amorphous InGaZnO4 (cooled at 3 K/ps), In atom (with a share of the trapped electrons; neighbours O at 2.26, 2.32, 2.33 and 2.51 Å; nearest metal Zn at 2.93 Å; 1.63 Å from the defect) at an O vacancy (charge 0; the missing O was bonded to 1 In, 1 Ga and 1 Zn; nearest metals Zn at 1.5 Å, In at 1.6 Å, Ga at 2.6 Å, Ga at 3.3 Å and In at 3.7 Å) by r2SCAN (remark: such values missed their lab check, which had only other elements; a learned potential made the glass) => ¹¹⁵In quadrupolar coupling constant C_Q -245 MHz, asymmetry parameter η of the electric field gradient tensor 0.32
amorphous 10:1:1 indium-gallium-zinc oxide, In atom (neighbours O at 2.09, 2.11, 2.19, 2.25, 2.26 and 2.37 Å; nearest metal Zn at 3.05 Å; 3.0 Å from the defect) at interstitial H (charge +1; as a hydroxyl; nearest metals Zn at 2.5 Å, In at 2.8 Å, In at 2.9 Å, In at 2.9 Å and In at 3.0 Å) by HSE06 on r²SCAN geometries (remark: such values missed their lab check, which had only other elements; a learned potential made the glass) => ¹¹⁵In quadrupolar coupling constant C_Q -169 MHz, asymmetry parameter η of the electric field gradient tensor 0.52
amorphous 3:2:1 indium-gallium-zinc oxide, In atom (bonded to 5 O; 3.66 Å from the defect) at an O vacancy with one H 3.5 Å away (charge -1; as H on metal; the missing O was bonded to 1 Ga and 3 Zn; the metals nearest to the vacant site are Zn at 1.5 Å, Ga at 1.7 Å, Zn at 2.0 Å, In at 3.3 Å and Ga at 3.5 Å) by HSE06 on r²SCAN geometries (remark: such values missed their lab check, which had only other elements; a learned potential made the glass; metals trap two of the electrons, and in HSE06 such forms are almost never as stable as charge +1) => ¹¹⁵In quadrupolar coupling constant C_Q 60 MHz
a-In-Zn-O (cation ratio In:Zn = 1:3), In atom (bonded to 5 O; 3.97 Å from the defect) at an O vacancy (charge +2; the missing O was bonded to 4 Zn; nearest metals Zn at 1.5 Å, Zn at 1.9 Å, Zn at 2.8 Å, Zn at 2.9 Å and Zn at 3.0 Å) by LAK on r²SCAN geometries (remark: such values missed their lab check, which had only other elements; a learned potential made the glass; includes a lasting rearrangement of the glass) => ¹¹⁵In quadrupolar coupling constant C_Q 123 MHz
amorphous 1:3:6 indium-gallium-zinc oxide, In atom (bonded to 5 O; 2.45 Å from the defect) at an O vacancy (charge +2; the missing O was bonded to 1 In and 3 Zn; nearest metals Zn at 2.0 Å, Zn at 2.0 Å, In at 2.4 Å, Zn at 2.5 Å and Zn at 2.9 Å) by LAK on r²SCAN geometries (remark: such values missed their lab check, which had only other elements; a learned potential made the glass) => ¹¹⁵In quadrupolar coupling constant C_Q -186 MHz
amorphous In-Ga-Zn oxide (In:Ga:Zn = 5:1:3), In atom (bonded to 5 O; 3.34 Å from the defect) at an O vacancy (charge +2; the missing O was bonded to 3 In and 1 Zn; nearest metals Zn at 2.1 Å, In at 2.5 Å, In at 2.6 Å, In at 2.8 Å and Zn at 3.1 Å) by HSE06 on r²SCAN geometries (remark: such values missed their lab check, which had only other elements; a learned potential made the glass; includes a lasting rearrangement of the glass) => ¹¹⁵In quadrupolar coupling constant C_Q 168 MHz
amorphous In-Zn oxide (In:Zn = 5:1), In atom (bonded to 6 O at 2.15 to 2.28 Å), defect-free, quenched sample 4 by r2SCAN (remark: such values missed their lab check, which had only other elements; a learned potential made the glass) => ¹¹⁵In quadrupolar coupling constant C_Q -71 MHz, asymmetry parameter η of the electric field gradient tensor 0.83
In2O3 with an amorphous structure, In atom (bonded to 6 O; 2.74 Å from the defect) at interstitial H (charge +1; as a hydroxyl; nearest metals In at 2.6 Å, In at 2.7 Å, In at 2.7 Å, In at 2.9 Å and In at 2.9 Å) by HSE06 on r²SCAN geometries (remark: such values missed their lab check, which had only other elements; a learned potential made the glass) => ¹¹⁵In quadrupolar coupling constant C_Q -227 MHz
amorphous In-Ga-Zn oxide (In:Ga:Zn = 4:1:1), In atom (bonded to 6 O; 3.71 Å from the defect) at an O vacancy holding one H (charge -1; as H on metal; the missing O was bonded to 2 In, 1 Ga and 1 Zn; nearest metals Zn at 2.0 Å, In at 2.2 Å, In at 2.3 Å, Ga at 2.5 Å and Ga at 3.3 Å) by HSE06 on r²SCAN geometries (remark: such values missed their lab check, which had only other elements; a learned potential made the glass; it may ionize in a larger cell; metals trap two of the electrons, and in HSE06 such forms are almost never as stable as charge +1) => ¹¹⁵In quadrupolar coupling constant C_Q 173 MHz
a-In-Ga-O (cation ratio In:Ga = 2:1), In atom (bonded to 6 O at 2.13 to 2.43 Å), defect-free, melt-quenched sample 8 by r2SCAN (remark: such values missed their lab check, which had only other elements; a learned potential made the glass) => ¹¹⁵In quadrupolar coupling constant C_Q 247 MHz, asymmetry parameter η of the electric field gradient tensor 0.29
amorphous In-Ga-Zn oxide (In:Ga:Zn = 2:3:1), In atom (bonded to 7 O; to 6 O without the defect; 2.68 Å from the defect) at interstitial H (charge +1; as a hydroxyl; nearest metals Zn at 2.5 Å, In at 2.7 Å, Zn at 2.7 Å, In at 2.8 Å and Ga at 3.1 Å) by HSE06 on r²SCAN geometries (remark: such values missed their lab check, which had only other elements; a learned potential made the glass; includes a lasting rearrangement of the glass) => ¹¹⁵In quadrupolar coupling constant C_Q 63 MHz
a-In-Zn-O (cation ratio In:Zn = 2:1), In atom (bonded to 5 O at 2.04 to 2.24 Å), defect-free, melt-quenched sample 4 by HSE06 on r²SCAN geometries (remark: such values missed their lab check, which had only other elements; a learned potential made the glass; the sign means little, as η is near 1) => ¹¹⁵In quadrupolar coupling constant C_Q -251 MHz
a-In-Ga-O (cation ratio In:Ga = 1:1), In atom (bonded to 5 O at 2.05 to 2.56 Å), defect-free, melt-quenched sample 5 by r2SCAN (remark: such values missed their lab check, which had only other elements; a learned potential made the glass) => ¹¹⁵In quadrupolar coupling constant C_Q -200 MHz, asymmetry parameter η of the electric field gradient tensor 0.82
amorphous 2:1:3 indium-gallium-zinc oxide, In atom (bonded to 5 O; to 6 O without the defect; 2.28 Å from the defect) at an O vacancy with one H 2.6 Å away (charge -1; as H on metal; the missing O was bonded to 3 In and 1 Zn; the metals nearest to the vacant site are In at 1.8 Å, Zn at 2.3 Å, In at 2.3 Å, In at 2.6 Å and Zn at 2.8 Å) by LAK on r²SCAN geometries (remark: such values missed their lab check, which had only other elements; a learned potential made the glass; it may ionize in a larger cell; metals trap two of the electrons, and in HSE06 such forms are almost never as stable as charge +1; the sign means little, as η is near 1) => ¹¹⁵In quadrupolar coupling constant C_Q 119 MHz
amorphous In-Ga-Zn oxide (In:Ga:Zn = 1:1:2), In atom (bonded to 5 O; 3.07 Å from the defect) at an O vacancy with one H 2.1 Å away (charge -1; as H on metal; the missing O was bonded to 2 Ga and 1 Zn; the metals nearest to the vacant site are Ga at 1.4 Å, Ga at 1.4 Å, Zn at 2.1 Å, In at 3.1 Å and Zn at 3.1 Å) by r2SCAN (remark: such values missed their lab check, which had only other elements; a learned potential made the glass; metals trap two of the electrons, and in HSE06 such forms are almost never as stable as charge +1) => ¹¹⁵In quadrupolar coupling constant C_Q -323 MHz, asymmetry parameter η of the electric field gradient tensor 0.73
a-In-Ga-O (cation ratio In:Ga = 1:2), In atom (bonded to 6 O at 2.06 to 2.43 Å), defect-free, melt-quenched sample 4 by r2SCAN (remark: such values missed their lab check, which had only other elements; a learned potential made the glass) => ¹¹⁵In quadrupolar coupling constant C_Q 315 MHz, asymmetry parameter η of the electric field gradient tensor 0.39